VTi<sub>3</sub>O<sub>8</sub> (C222, #21) / r2SCAN+U and HSE06 (remark: has imaginary modes) / electronic dielectric constant 5.21 / RI 2.28 / double refraction 0.301 / electronic zero-frequency reflectivity R(0) 0.153 / optical polarizability 19.2 Å³ per formula unit / max. polar LO freq. 822 cm^-1
AlGa<sub>2</sub>Sb<sub>3</sub> (I-4m2, #119) / r2SCAN + spin-orbit coupling (remark: The undoped crystal's own electrons and holes change the coefficient by 10 μV/K or more up to 10¹⁹ per cm³ at 900 K, and the second set's often at heavier doping and lower temperature too. Those values hang on the gap, and on giving electrons and holes the same relaxation time. r2SCAN usually makes a gap too narrow. HSE06 gives these bands a gap of 0.96 eV) / intrinsic thermopower at 600 K -303 μV/K / intrinsic thermopower at 900 K -215 μV/K
VCuK<sub>2</sub>Se<sub>4</sub> (Fddd, #70), free carriers (electrons) / r2SCAN + spin-orbit coupling (remark: The undoped crystal's own electrons and holes change the coefficient by 10 μV/K or more up to 10¹⁹ per cm³ at 900 K, and the second set's often at heavier doping and lower temperature too. Those values hang on the gap, and on giving electrons and holes the same relaxation time. r2SCAN usually makes a gap too narrow. HSE06 gives these bands a gap of 1.89 eV) / thermopower at 900 K for a doping level of 1e+18 cm⁻³ -254 μV/K / thermopower at 900 K for a doping level of 1e+19 cm⁻³ -566 μV/K / thermopower at 900 K for a doping level of 1e+20 cm⁻³ -380 μV/K / thermopower at 900 K for a doping level of 1e+21 cm⁻³ -186 μV/K
Bi2ZnF8 (C2/m), electrons / HSE06 + spin-orbit coupling / thermopower at 900 K for a doping level of 1e+18 cm⁻³ -773 μV/K / thermopower at 900 K for a doping level of 1e+19 cm⁻³ -575 μV/K / thermopower at 900 K for a doping level of 1e+20 cm⁻³ -377 μV/K / thermopower at 900 K for a doping level of 1e+21 cm⁻³ -184 μV/K
MgKP (P4/nmm, #129), hole-type charge carriers / r2SCAN + spin-orbit coupling / thermopower at room temperature for a doping level of 1e+18 cm⁻³ 644 μV/K / thermopower at room temperature for a doping level of 1e+19 cm⁻³ 446 μV/K / thermopower at room temperature for a doping level of 1e+20 cm⁻³ 256 μV/K / thermopower at room temperature for a doping level of 1e+21 cm⁻³ 94 μV/K
Hf<sub>2</sub>YN<sub>3</sub> (P-3m1, #164) / r2SCAN / phonon cutoff energy 66 meV
NaBrO2·3H2O (P-1) / r2SCAN+rVV10 / one-dimensional rms displacement of Na atoms at 0 K 0.069 Å / one-dimensional rms displacement of H atoms at 0 K 0.139 Å / one-dimensional rms displacement of Br atoms at 0 K 0.060 Å / one-dimensional rms displacement of O atoms at 0 K 0.078 Å
NpCl<sub>3</sub> (P6<sub>3</sub>/m, #176) / r2SCAN+rVV10 and HSE06 / max. polar LO freq. 238 cm^-1